| formula | symmetry | theory | B0 [GPa] |
|---|---|---|---|
| AlCo₂B | #225 | r2SCAN meta-GGA | 240 |